Simulation summary

At the HSE06@PBE level, calcite lutetium orthoborate in R-3c, no. 167 shows a calculated band-gap energy of 6.9 eV.

At the GW (G0W0 from PBE) level, monoclinic Y2HfGeO7 in Cm, no. 8 shows a calculated band-gap energy of 6.2 eV.

At the HSE06@PBE level, cubic aluminum trifluoride (AlF3) in Pm-3m, no. 221 (uniaxial strain ∥ [001]: -1.5%) shows a calculated band-gap energy of 10.0 eV. When unstrained AlF3 (R-3c) is measured, the band gap is 11.0 eV (approximate value).

At the vdW-DF-C09 level, cubic hafnium dioxide shows a calculated band-gap energy of 3.7 eV. Experiment gives HfO2 (phase not stated) a band gap of 5.68 eV (approximate value).

At the GW (G0W0 from PBE) level, zinc-blende SnC in F-43m shows a calculated band-gap energy of 1.1 eV.

According to DFT (PBE), Ti2W2AlC3 in P3m1 (+1.5% biaxial strain in the (0001) plane, other dimensions held) has a calculated band-gap energy of 0.0 eV.

According to DFT (PBE), monoclinic FeNi5O6 in C2/m, no. 12 (+2% (001) biaxial strain) (remark: not the ground state) has a calculated band-gap energy of 0.0 eV.

At the revPBE+D3(BJ) level, Si3C2Ge in Cmc21 shows a calculated band-gap energy of 0.0 eV.

According to DFT (PBE), tetragonal Sr2HfPbO6 in P4/mmm, no. 123 has a calculated band-gap energy of 2.1 eV.

According to revPBE+D3(BJ), a sheet of AuI (remark: doubtful: it relaxed to a cell whose proportions differ from the given one's by over 8%) has a calculated band-gap energy of 1.6 eV.

According to DFT (PBEsol), trigonal YAlN2 in P3m1, no. 156 has a calculated band-gap energy of 0.3 eV.

At the AM05 level, 6H-carborundum (starting from the P63mc structure) shows a calculated band-gap energy of 1.9 eV. In the lab, SiC (P63mc) shows a band gap of 3.03 eV (6H).